First-principles data

formula  system  functional  remark  result
bimolecular gas-phase insertion step GeH₂ + WF₆ → W(GeH₂F)F₅  -  PBE0-D3(BJ)//ωB97X-D3(BJ) (ωB97X-V for some structures)  the same calculation in ωB97M-V missed its lab check on activation energies  transition-state enthalpy at 298 K (relative to the separated reactants, singlet path, step 2 of 2) -62.7 kJ/mol
hydroxylated α-Al2O3(0001), with 15.3 bridging OH per nm²  surface O atom (bonded to H and 2 Al, and to Al of the adsorbate; 0.1 Å above the adsorbate-free surface's top heavy atom) beside the adsorbed product of the step O-H* + O-AlMe(OiPr)* → (O)2Al(OiPr)* + CH4 (earlier: AlMe2(OiPr) monomer binds at O-H and loses Me as CH4), coverage 0.73 per nm²  r²SCAN ΔSCF on r²SCAN+rVV10 geometries  its lab check passed, but had no case like this; the product may have lower forms  core-level O 1s binding energy (from the vacuum level of the adsorbate-free surface, calibrated to one measured line) 537.14 eV; core-level O 1s binding-energy shift (relative to the substrate's own line) 2.89 eV; initial-state part of the O 1s shift (relative to the substrate's own line) 2.06 eV; final-state (screening) part of the O 1s shift (relative to the substrate's own line) 0.83 eV
reaction Rh(EtCp)(cod)* → Rh(cod)* + (EtCp)* on Rh(100)  cod: 1,5-cyclooctadiene  optB88-vdW//rev-vdW-DF2  the same calculation in rev-vdW-DF2 missed its lab check; only an estimate, as no saddle converged  energy of the transition state relative to the gas-phase reactant -1.63 eV
silicon substituting for hafnium near the interface of amorphous HfO₂ on amorphous InGa₃Zn₂O₈  0.8 Å from interface 2 in a-HfO₂, coordinated by 6 O  r2SCAN  one site in one model; shallow levels aren't counted  stable charge across the gap of amorphous InGa3Zn2O8 0.00 e
Pca2₁ HfO₂ with 6.25% Lu on cation sites, compensated by vacancies on 1.56% of O sites  biaxially strained (-2%) (111) film, single Hf₃₀Lu₂O₆₃ SQS, coherent polarization reversal, O-crossing path through Pbcm (cation planes traversed)  r2SCAN  not checked against measurements  switching barrier 165.2 meV per formula unit; energy of the reversed state relative to the start, with the dopants left in place 8.4 meV per formula unit; spontaneous polarization (half the charge switched along c) 67.4 μC/cm²
addition of neutral C₇H₆O₃ to [Ge(OH)₄] yielding [Ge(C₇H₅O₃)(OH)₃(H₂O)] in aqueous medium  ligand, in any protonation state: salicylate  r²SCAN-D4/SMD//B3LYP-D4 with 12 explicit outer waters  not checked against measurements, and ωB97M-V/SMD's mean absolute error on binding constants is 2.5 log units  log10 of the equilibrium constant at 25 °C -2.2
ScBr₃(ad) → ScBr₂(ad) + Br(ad) on Al/Sc-terminated Al₃Sc(111) precovered with 10.3 × 10¹⁴ Sc atoms/cm²  supercell area of 1.16 nm²  optB88-vdW//rev-vdW-DF2  the same calculation in rev-vdW-DF2 missed its lab check on clean surfaces' barriers; an adsorbed state may be short-lived; it may split as it lands  activation barrier from the adsorbed reactant 0.28 eV
a parallel bilayer of WGe2N4 sliding from AbBcBbA BcCaCcB to AbBcBbA CaAbAaC stacking  sites lettered from the bottom, anions in capitals  optB86b-vdW  not checked against measurements  lattice constant (fixed at the lone layer's) 3.009 Å; change in the electrostatic potential step (vacuum above minus below) -227.0 mV; switchable 2D polarization (half the magnitude of the change in the vertical dipole per area) 1.005 pC/m; peak interlayer shear stress 558 MPa; 2D elastic constant C11 of one layer 464.2 N/m; 2D elastic constant C12 of one layer 142.3 N/m
TiBr₄(g) + 2 SiH₃Cl(g) → TiSi₂(s) + 4 HBr(g) + 2 HCl(g)  -  ωB97M(2) with measured sublimation enthalpies and rev-vdW-DF2's formation energy of the solid  the same calculation in ωB97M-V missed its lab check  reaction enthalpy at 298 K 3.81 eV
AlH2(acac) adsorbed on Al/Cu-terminated θ-CuAl2(101)  acac: acetylacetonate  rev-vdW-DF2  -  longest Al-O bond length within the adsorbate 1.85 Å; longest C-O bond length within the adsorbate 1.48 Å; longest Al-H bond length within the adsorbate 1.81 Å
a-In–Ga–Zn–O with cation ratio In:Ga:Zn = 5:1:6  O atom (bonded to 3 In; 2.98 Å from the defect) at an O vacancy holding one H (charge -1; as H on metal; the missing O was bonded to 2 In and 2 Zn; nearest metals Zn at 2.0 Å, In at 2.0 Å, Zn at 2.2 Å, In at 2.4 Å and Zn at 3.1 Å)  r2SCAN  such values missed their lab check; a learned potential made the glass; it may ionize in a larger cell; metals trap two of the electrons, and in HSE06 such forms are almost never as stable as charge +1  quadrupole coupling C_Q of ¹⁷O 4.75 MHz; field-gradient asymmetry η 0.21
amorphous In-Ga-Zn oxide (In:Ga:Zn = 4:2:3)  O atom (neighbours Zn at 1.90 Å (which has 4 O), Zn at 1.95 Å (4 O), In at 2.00 Å (4 O); 2.76 Å from the defect) at an O vacancy holding one H (charge 0; as H on metal; the missing O was bonded to 3 In; nearest metals In at 2.0 Å, In at 2.0 Å, In at 2.3 Å, Zn at 2.8 Å and Zn at 3.0 Å)  HSE06 on r²SCAN geometries  not checked against measurements; a learned potential made the glass; it may ionize in a larger cell; this form is never the stable one in HSE06  isotropic ¹⁷O hyperfine coupling -27.0 MHz; principal ¹⁷O hyperfine value (smallest in size) -13.4 MHz; principal ¹⁷O hyperfine value (middle in size) -14.2 MHz; principal ¹⁷O hyperfine value (largest in size) -53.2 MHz